formula & space group & case & method & ΔV/V [%] \\
\hline
chalcopyrite BeSiN$_{2}$ & - & at p = 2.5 GPa & r2SCAN meta-GGA & -1.033 \\
SrS2 & I4/mcm & at 4.5 GPa & r2SCAN meta-GGA & -7.000 \\
KLiSe & No. 129 & at p = 3 GPa & GGA-PBEsol & -8.842 \\
TiCoAgCu & No. 99 & at p = 6 GPa & r2SCAN meta-GGA & -3.735 \\